Calculated properties

Compound & Symmetry & Case & experiment & Method & Remark & Result \\
\hline
Ba2 H2 Se1 & P3̄m1 & - & - & PBEsol & - & electron effective mass m* 0.63 m_0 \\
Au2 Sn1 Sr1 Zn1(100) surface & I4̄m2 & 8.8 Å film & - & PBEsol & - & E_surf 0.84 J m⁻² \\
V2Pd9Bi & P4/mmm & neutral Bi-on-Pd antisite (site 4 of 4), 24-atom cell, from the pure elements & - & r²SCAN & doubtful: it includes the strain energy of another functional's geometry & formation enthalpy 1.41 eV \\
Mo10 Nb1 Ta1 & C2/m & - & - & HSE06 & - & computed bandgap energy 0.00 eV \\
ramsdellite titania & - & titanium-site iridium (IrTi), 1 in 8 & undoped TiO2 (anatase, I41/amd): band gap = 3.3 eV (approximate value) & LDA & doubtful & computed maximum gap around the Fermi energy 1.056 eV \\
Ge1 I1 La1 & P3̄m1 & two-dimensional crystal, 2 layers & - & HSE06+D3(BJ) & doubtful & DOS within ~0.2 eV of E_F 0.259 states/eV per atom \\
Au1 Cu2 S4 Si1 & I4̄2m & neutral vacant gold site (VAu), 32-atom cell & - & r²SCAN & doubtful: the average over energy may be far from the value at the Fermi level itself, and can even change the other way & DOS within ~0.4 eV of E_F 0.578 states/eV per atom \\
Sc6AsP2Sb3 & C2/m & neutral Sb-on-P antisite, 36-atom cell, from the pure elements & - & r²SCAN & - & formation enthalpy 1.35 eV \\